First-principles data

C14H8Se2 [P21/c], (100) in-plane biaxial strain of +2%, no out-of-plane cell relaxation by TASK (remark: doubtful) -> hole mass (harmonic mean over directions) 3.270 m_e
CaCu2Se2 [P-3m1] by r2SCAN meta-GGA -> hole mass (harmonic mean over directions) 0.331 m_e
TaCoSi [F-43m] by mBEEF -> hole mass (harmonic mean over directions) 0.633 m_e, energy relative to the Pnma structure 56.15 meV/atom
PAt3 [R-3], (0001) plane strained biaxially by -0.75% by rev-vdW-DF2 -> hole mass (harmonic mean over directions) 0.660 m_e
CuTeAsSe [R3m] by mBEEF -> hole mass (harmonic mean over directions) 0.399 m_e
TlInBiH [P3m1] by r2SCAN+rVV10 -> hole mass (harmonic mean over directions) 0.238 m_e, shear modulus (Hill average) 18.15 GPa, Young's modulus (Hill average) 45.09 GPa, elastic constant C11 71.84 GPa, elastic constant C12 25.66 GPa
B6NP5 [Pmm2], (001) plane strained biaxially by +1.5% by r2SCAN meta-GGA -> hole mass (harmonic mean over directions) 0.283 m_e, median energy of the optical transitions 6.574 eV, energy relative to the unstrained cell 6.065 meV/atom, mean in-plane stress, positive in tension 6.130 GPa
KTlCdSnS4 [I222] by DFT-LDA (remark: doubtful) -> hole mass (harmonic mean over directions) 2.833 m_e